Computed values

| Compound | System | Theory | Remark | Result |
|---|---|---|---|---|
| EtNH2 adsorbed on bare Si(100), with buckled dimers (p(2×2)) | intact molecule, surface coverage 0.85 nm^-2 | r²SCAN+rVV10 | - | shortest bond from adsorbate N to surface Si 1.93 Å; largest change in C-N bond length on adsorption 0.029 Å |
| SiMe3(NHSiMe3) adsorbed on bare NiSi(010), in the setting Pnma, whose b is the shortest axis | coverage 0.44 per nm², intact | r²SCAN+rVV10 | the thin slab distorts; the surface is metastable, as it has a lower form; at best metastable, as a reacted form is lower in r2SCAN+rVV10 | shortest bond from adsorbate N to surface Si 2.03 Å; largest change in Si-N bond length on adsorption 0.136 Å; largest change in Si-C bond length on adsorption -0.022 Å; largest change in N-H bond length on adsorption 0.019 Å |
| CH₃CH(CH₃)N surface species on a NiSi₂(111) slab with silicon termination | - | rev-vdW-DF2 | - | shortest bond from adsorbate N to surface Si 1.88 Å; shortest bond from adsorbate N to surface Ni 2.12 Å; longest C-C bond length within the adsorbate 1.53 Å; C-N bond length within the adsorbate 1.50 Å |
| adsorbed SiIN(CH₃)₂ on Si-terminated C54-TiSi₂(111) | - | rev-vdW-DF2 | - | shortest bond from adsorbate N to surface Si 2.06 Å; shortest bond from adsorbate Si to surface Ti 2.43 Å; shortest bond from adsorbate Si to surface Si 2.48 Å; C-N bond length within the adsorbate 1.48 Å; N-Si bond length within the adsorbate 1.87 Å; Si-I bond length within the adsorbate 2.50 Å |